The (010) surface plane of Ga3Al2P4As (Cm, monoclinic) (7.8-Å-thick slab) was studied in HSE06@PBE, where its conduction band minimum below the vacuum level equals 3.9 eV.
A sheet of Hf3S4Se2 was studied in PBEsol, where its conduction band minimum below the vacuum level equals 5.1 eV.
The (010) surface plane of Na3Ag2Cl5 (Immm, orthorhombic) (5.5-Å-thick slab) was studied in PBE, where its conduction band minimum below the vacuum level equals 3.0 eV.
The (100) surface plane of HfTiO4 (hafnium titanate) (C2, monoclinic) (4.8-Å-thick slab) was studied in HSE06, where its conduction band minimum below the vacuum level equals 3.5 eV.
The (110) surface of diamond cubic Si (Fd-3m) (9.7 Å film, hydrogen-capped) was studied in HSE06, where its conduction band minimum below the vacuum level equals 3.4 eV.
Within PBEsol, a (001) film of KCl (potassium chloride) (t ≈ 12 Å, outermost K atoms replaced with Na) is found to have a conduction band minimum below the vacuum level of 2.2 eV.
Within PBE0, the (11-20) surface plane of InGaMgO4 (R3m, rhombohedral) (5.0-Å-thick slab) is found to have a conduction band minimum below the vacuum level of 3.2 eV.
A sheet of BiSbTe3 (P2/m, monoclinic) (2 layers thick) was studied in LDA, where its conduction band minimum below the vacuum level equals 4.7 eV.